compound  symmetry  method  result
YRh2Sb2  P4/nmm  r2SCAN  nearest neighbours (Rh–Sb) 2.53 Å; nearest neighbours (Y–Sb) 3.31 Å
In2Sc5Si2  Cmce  r2SCAN  nearest neighbours (Si–Si) 2.50 Å; nearest neighbours (Sc–Si) 2.70 Å; nearest neighbours (Sc–In) 2.96 Å
K4Sc3PaTe8  R-3m  r2SCAN+rVV10  nearest neighbours (Sc–Te) 2.98 Å; nearest neighbours (Pa–Te) 3.09 Å; nearest neighbours (K–Te) 3.38 Å
Sc6MgRu5  Immm  r2SCAN  nearest neighbours (Sc–Ru) 2.73 Å; nearest neighbours (Sc–Mg) 2.90 Å
C7H14BrNO  P-1  r2SCAN+rVV10  nearest neighbours (H–N) 1.06 Å; nearest neighbours (C–H) 1.08 Å; nearest neighbours (C–O) 1.42 Å; nearest neighbours (H–Br) 2.15 Å
Al2NiLu  Cmcm  r2SCAN  nearest neighbours (Ni–Al) 2.44 Å; nearest neighbours (Lu–Ni) 2.73 Å
Sr6Pd2O  P21/c  r2SCAN  nearest neighbours (Sr–O) 2.57 Å; nearest neighbours (Sr–Pd) 3.05 Å
Nb5Ta2  R-3m  r2SCAN  nearest neighbours (Nb–Nb) 2.84 Å; nearest neighbours (Ta–Nb) 2.85 Å
ZnRaAsF  P4/nmm  r2SCAN  nearest neighbours (Zn–As) 2.59 Å; nearest neighbours (Ra–F) 2.71 Å
ZrMg2S4  P4122  r2SCAN  nearest neighbours (Mg–S) 2.44 Å; nearest neighbours (Zr–S) 2.51 Å
AgTmSrSe3  P21/m  r2SCAN+rVV10  nearest neighbours (Ag–Se) 2.62 Å; nearest neighbours (Tm–Se) 2.82 Å; nearest neighbours (Sr–Se) 3.11 Å
Ca2Sr2Sb2O  I4/mmm  r2SCAN+rVV10  nearest neighbours (Ca–O) 2.38 Å; nearest neighbours (Sr–O) 2.79 Å; nearest neighbours (Ca–Sb) 3.28 Å
AlHf2ScC  P4/mmm  r2SCAN  nearest neighbours (Sc–C) 2.22 Å; nearest neighbours (Hf–C) 2.23 Å; nearest neighbours (Hf–Al) 3.15 Å
La6As2P3Te  C2/m  r2SCAN+rVV10  nearest neighbours (La–P) 2.96 Å; nearest neighbours (La–As) 3.09 Å; nearest neighbours (La–Te) 3.21 Å
Ca6Pt2Au  Immm  r2SCAN  nearest neighbours (Ca–Pt) 3.00 Å; nearest neighbours (Ca–Au) 3.07 Å
Er(IO3)3·2H2O  P-1  r2SCAN+rVV10  nearest neighbours (H–O) 0.97 Å; nearest neighbours (I–O) 1.79 Å; nearest neighbours (Er–O) 2.26 Å